Simulation summary

actinium gallium bromide Ac3GaBr3 (Pm-3m)
functional: DFT-r2SCAN
ħω_p (r²SCAN): 2.56 eV
electrical resistivity of a square nanowire 8 nm wide at room temperature (r2SCAN): 101.1 μΩ cm
phonon-limited resistivity at 77 K from the Ziman formula (r2SCAN): 8.79 μΩ cm
phonon-limited temperature coefficient of resistivity α (r2SCAN, 300 K): 0.34 % per K
Drude relaxation time at room temperature (r2SCAN): 17.5 fs
resistivity anisotropy ρ_max/ρ_min (r2SCAN): 1

Pd-Ag-Bi compound Pd2AgBi (Fm-3m)
functional: DFT-r2SCAN
ħω_p (r²SCAN): 5.93 eV
electrical resistivity of a square nanowire 8 nm wide at room temperature (r2SCAN): 36.7 μΩ cm
Ziman resistivity ρ_e-ph at T = 77 K: 5.39 μΩ cm
phonon-limited temperature coefficient of resistivity α (r2SCAN, 300 K): 0.338 % per K
Drude relaxation time at room temperature (r2SCAN): 6.1 fs
resistivity anisotropy ρ_max/ρ_min (r2SCAN): 1

strontium nickel germanide SrNiGe3 (I4mm)
functional: DFT-r2SCAN
ħω_p (r²SCAN): 4.82 eV
electrical resistivity of a square nanowire 8 nm wide at room temperature (r2SCAN): 33.4 μΩ cm
Ziman resistivity ρ_e-ph at T = 77 K: 3.26 μΩ cm
phonon-limited temperature coefficient of resistivity α (r2SCAN, 300 K): 0.36 % per K
Drude relaxation time at room temperature (r2SCAN): 10.5 fs
resistivity anisotropy ρ_max/ρ_min (r2SCAN): 1.55

ThSe (Pm-3m)
functional: DFT-r2SCAN
ħω_p (r²SCAN): 4.88 eV
electrical resistivity of a square nanowire 8 nm wide at room temperature (r2SCAN): 11.2 μΩ cm
phonon-limited resistivity at 77 K from the Ziman formula (r2SCAN): 1.03 μΩ cm
phonon-limited temperature coefficient of resistivity α (r2SCAN, 300 K): 0.35 % per K
Drude relaxation time at room temperature (r2SCAN): 35.7 fs
resistivity anisotropy ρ_max/ρ_min (r2SCAN): 1

calcium gallium germanide Ca2GaGe (Amm2)
functional: DFT-r2SCAN
ħω_p (r²SCAN): 2.61 eV
electrical resistivity of a square nanowire 8 nm wide at room temperature (r2SCAN): 28.8 μΩ cm
phonon-limited resistivity at 77 K from the Ziman formula (r2SCAN): 6.09 μΩ cm
phonon-limited temperature coefficient of resistivity α (r2SCAN, 300 K): 0.357 % per K
Drude relaxation time at room temperature (r2SCAN): 19.6 fs
resistivity anisotropy ρ_max/ρ_min (r2SCAN): 9.38

theta-CuGa2 (P4/mmm)
functional: DFT-r2SCAN
ħω_p (r²SCAN): 7.91 eV
electrical resistivity of a square nanowire 8 nm wide at room temperature (r2SCAN): 14.1 μΩ cm
phonon-limited resistivity at 77 K from the Ziman formula (r2SCAN): 1.30 μΩ cm
phonon-limited temperature coefficient of resistivity α (r2SCAN, 300 K): 0.35 % per K
Drude relaxation time at room temperature (r2SCAN): 10.7 fs
ratio of the largest to the smallest principal resistivity: 1.45

YPd5Al2 (I4/mmm)
functional: DFT-r2SCAN
ħω_p (r²SCAN): 4.07 eV
electrical resistivity of a square nanowire 8 nm wide at room temperature (r2SCAN): 21.9 μΩ cm
phonon-limited resistivity at 77 K from the Ziman formula (r2SCAN): 1.48 μΩ cm
temperature coefficient of the phonon-limited resistivity at room temperature: 0.37 % per K
Drude relaxation time at room temperature (r2SCAN): 31.8 fs
resistivity anisotropy ρ_max/ρ_min (r2SCAN): 1.68

KPdH2 (Cmcm)
functional: DFT-r2SCAN
ħω_p (r²SCAN): 3.10 eV
electrical resistivity of a square nanowire 8 nm wide at room temperature (r2SCAN): 30.9 μΩ cm
phonon-limited resistivity at 77 K from the Ziman formula (r2SCAN): 5.99 μΩ cm
phonon-limited temperature coefficient of resistivity α (r2SCAN, 300 K): 0.49 % per K
Drude relaxation time at room temperature (r2SCAN): 7.7 fs
ratio of the largest to the smallest principal resistivity: 27.91

rock-salt ThN (Fm-3m)
functional: DFT-r2SCAN
ħω_p (r²SCAN): 6.67 eV
electrical resistivity of a square nanowire 8 nm wide at room temperature (r2SCAN): 30.6 μΩ cm
phonon-limited resistivity at 77 K from the Ziman formula (r2SCAN): 2.64 μΩ cm
phonon-limited temperature coefficient of resistivity α (r2SCAN, 300 K): 0.39 % per K
τ_Drude(300 K): 5.2 fs
resistivity anisotropy ρ_max/ρ_min (r2SCAN): 1

Li2BeSi (P63/mmc)
functional: DFT-r2SCAN
ħω_p (r²SCAN): 2.59 eV
electrical resistivity of a square nanowire 8 nm wide at room temperature (r2SCAN): 53.6 μΩ cm
phonon-limited resistivity at 77 K from the Ziman formula (r2SCAN): 1.43 μΩ cm
phonon-limited temperature coefficient of resistivity α (r2SCAN, 300 K): 0.49 % per K
Drude relaxation time at room temperature (r2SCAN): 27.9 fs
ratio of the largest to the smallest principal resistivity: 3.86

Ti2SiH (I4/mcm)
functional: DFT-r2SCAN
ħω_p (r²SCAN): 3.18 eV
electrical resistivity of a square nanowire 8 nm wide at room temperature (r2SCAN): 19.2 μΩ cm
Ziman resistivity ρ_e-ph at T = 77 K: 2.95 μΩ cm
phonon-limited temperature coefficient of resistivity α (r2SCAN, 300 K): 0.40 % per K
Drude relaxation time at room temperature (r2SCAN): 14.5 fs
resistivity anisotropy ρ_max/ρ_min (r2SCAN): 5.77

vanadium iridium silicide V6IrSi (Pm-3)
functional: DFT-r2SCAN
ħω_p (r²SCAN): 3.20 eV
electrical resistivity of a square nanowire 8 nm wide at room temperature (r2SCAN): 103.9 μΩ cm
phonon-limited resistivity at 77 K from the Ziman formula (r2SCAN): 9.05 μΩ cm
temperature coefficient of the phonon-limited resistivity at room temperature: 0.39 % per K
Drude relaxation time at room temperature (r2SCAN): 5.2 fs
resistivity anisotropy ρ_max/ρ_min (r2SCAN): 1